Calculated properties

- wurtzite ZnO(101̄0) face after fluorination to 11.9 F atoms per nm², surface O atom (bonded to 2 Zn, and to Mo of the adsorbate; 1.8 Å below the adsorbate-free surface's top heavy atom) beside intact adsorbed MoO2Cl2, adsorbed at an areal density of 0.75/nm²: PBEsol ΔSCF on r²SCAN+rVV10 geometries (remark: its lab check passed, but had no case like this; the surface is metastable, as it has a lower form; partly dissociated, with a bond stretched by over 18%; at best metastable, as a reacted form is lower; a bond of the surface opens) O 1s BE (vs. E_vac of the adsorbate-free surface, one-point calibration to experiment) 537.39 eV, binding energy offset of the oxygen 1s photoemission peak from the substrate's own peak 0.20 eV
- Te-doped AlN (P63mc, 6.25% of N sites substituted, 3.0×10²¹ cm⁻³), neutral dopants in a periodic supercell, undoped r2SCAN lattice parameters: DFT-r2SCAN (remark: not checked against measurements; the structure may be peculiar to so small a cell) average relative change in lattice parameter for an unconstrained cell 2.576 %, relative c-axis expansion expected on cell optimization 2.698 %, linear strain transverse to c on releasing the cell constraint 2.515 %, linear lattice strain per unit dopant concentration 8.58 Å3, theoretical ΔEg from dopant-induced strain only -0.698 eV
- β-gallia, nearest-neighbor V_O–C_O pair, O sites with 4 Ga ligands, mean bond length 2.01 Å, and 3 Ga ligands, mean bond length 1.87 Å, net spin moment 1 μB when the charge is -1 and 0 μB when it is -2, metastable geometry at charge -1: HISS (remark: one charge is never the lowest (negative U); the host also self-traps holes; such values missed their lab check) free-to-bound emission linewidth at 0 K (hole capture in charge state -2) 0.52 eV
- Al₃InAs₄ (No. 215), Ir_Al defect, ordered phase of the alloy: DFT-HSE06 (remark: spin-orbit coupling matters here, and is left out; less sure for a partly filled d or f shell) ε(+/0) − Ev 0.64 eV, donor ionization energy (+/0) 1.51 eV, acceptor ionization energy (0/−) 1.42 eV, Ec − ε(0/−) 0.73 eV, ε(−/2−) − Ev 1.82 eV, Ec − ε(−/2−) 0.33 eV
- amorphous InGaZnO4 of low density (5.53 g/cm³), Zn atom (bonded to 4 O; 3.98 Å from the defect) (the higher in coupling of 2 such) at an O vacancy holding one H (charge -1; as H on metal; the missing O was bonded to 1 Ga and 2 Zn; nearest metals Zn at 1.2 Å, Zn at 1.8 Å, Ga at 1.9 Å, Zn at 3.3 Å and Ga at 3.8 Å): DFT-r2SCAN (remark: such values missed their lab check; a learned potential made the glass; it may ionize in a larger cell; metals trap two of the electrons, and in HSE06 such forms are almost never as stable as charge +1) C_Q (e²qQ/h) of ⁶⁷Zn 25.9 MHz, quadrupolar asymmetry 0.49
- 4H-SiC (P63mc), Sc on Si's site next to interstitial O, 4H polytype, charge -1, on the Si site with 4 C at 1.88 to 1.89 Å and the C site with 4 Si at 1.89 Å, atom: Sc with 1 O at 2.00 Å and 5 C at 2.12 to 2.90 Å, part of the defect: r²SCAN ΔSCF (remark: such values missed their lab check, which had only other elements) Sc 2p core-level binding energy shift relative to substitutional Sc on the Si site in charge state -1 -0.30 eV, initial-state contribution to the Sc 2p core-level shift relative to substitutional Sc on the Si site in charge state -1 -0.31 eV, final-state contribution to the Sc 2p core-level shift relative to Sc on the Si site in charge state -1 0.01 eV
- In-Ga-Zn oxide (amorphous, 1:3:6 metal atomic ratio), O atom (bonded to 1 Ga and 3 Zn; 3.36 Å from the defect) at an O vacancy (charge +2; the missing O was bonded to 4 Zn; nearest metals Zn at 2.4 Å, Zn at 2.8 Å, Zn at 3.0 Å, Zn at 3.1 Å and Ga at 3.6 Å): HSE06 on r²SCAN geometries (remark: such values missed their lab check; a learned potential made the glass; includes a lasting rearrangement of the glass) ¹⁷O quadrupole coupling constant (C_Q) 3.04 MHz
- (0001)-oriented β-Si₃N₄ with 6.0 NH₂ and 6.0 NH surface species per nm², band of the symmetric N-H stretch of weakly hydrogen-bonded NH2 bonded to Si (one mode per cell) at the reacting site before the step N-H* + SiHCl3 → N-SiHCl2* + HCl, slab model with a cell area of 1.5 nm²: r²SCAN+rVV10 (remark: such values missed their lab check in r2SCAN+rVV10) harmonic frequency ω 3499 cm⁻¹, harmonic frequency with H replaced by D 2529 cm⁻¹
- Ni2Si (Pnma), Ir migration by the vacancy mechanism, on Ni's site, paired with a vacancy of Ni, axes b < a < c, rich limits set by the pure elements or spontaneous vacancies, ignoring other compounds: PBEsol on r²SCAN geometries (remark: the same calculation in r2SCAN missed its lab check; diffusion in real samples may be far faster) activation energy for diffusion including vacancy formation in the nickel-rich limit 2.57 eV, activation energy for diffusion including vacancy formation in the silicon-rich limit 1.63 eV
- gas-phase dissociation BMe2Ph⁻ → BMe2 + Ph⁻: ωB97M-V//ωB97X-D3(BJ) (remark: not checked against measurements; more diffuse functions might bind the anion more) ΔE of dissociation at 0 K 3.94 eV
- reaction Cu(CH3N(CH2)CH2CH(CH3)O)(dmap)* → Cu(dmap)* + CH3N(CH2)CH2CH(CH3)O* on Al/Cu-terminated θ-CuAl2(101), dmap: 1-dimethylamino-2-propoxide: RPBE//rev-vdW-DF2 (remark: this method puts whole depositions too far uphill; the surface itself rearranges) surface reaction energy ΔE, each adsorbate in its own cell -1.15 eV
- one C atom on free-standing monolayer h-BN with a four-atom hole (one N and its three neighbours) whose 6 rim atoms each carry one H: r²SCAN+rVV10 (remark: not checked against measurements; roughly relaxed, and needn't be a minimum or a saddle) energy with respect to the isolated atom, constrained at the neck of the widest channel -0.02 eV
- In-Ga-Zn oxide (amorphous, 2:1:2 metal atomic ratio), O atom (bonded to 2 In and 1 Ga; 3.49 Å from the defect) at an O vacancy holding two H (charge +2; as one H on metal and a hydroxyl; the missing O was bonded to 2 In and 1 Zn; nearest metals In at 1.8 Å, Zn at 2.5 Å, Zn at 2.7 Å, In at 2.8 Å and Zn at 3.2 Å): LAK on r²SCAN geometries (remark: such values missed their lab check; a learned potential made the glass; the structure isn't a minimum in HSE06; includes a lasting rearrangement of the glass) ¹⁷O quadrupole coupling constant (C_Q) 4.91 MHz
- 1T-SnS₂ monolayer, free-standing, with one top-side S point vacancy and one Ca atom: HSE06+rVV10 on r²SCAN+rVV10 geometries (remark: the same calculation in r2SCAN+rVV10 missed its lab check) transition-state energy for penetration relative to the free atom -2.66 eV, transition-state energy of through-layer migration, adatom on the pristine layer as reference 1.14 eV
- diamond-cubic Ge (Fd-3m), C on Ge's site next to N on Ge's site, at the measured lattice, charge -1, C3v symmetry, local vibrational mode: the 3rd highest of 3, shared by the defect's N and C: DFT-HSE06 (remark: the cell may be too small) ω_harm (64-site cell, 1 k-point) 325 cm⁻¹
- bare Ni(111), ordered monolayer of the alkyne C14H26 (R-C≡CH → RCC* + ½ H2, R = dodecyl), 3.85 molecules per nm², 1 per cell: optB88-vdW on rev-vdW-DF2 geometries (remark: not checked against measurements; noisy by about 0.05 eV) WF of the uncoated surface 5.39 eV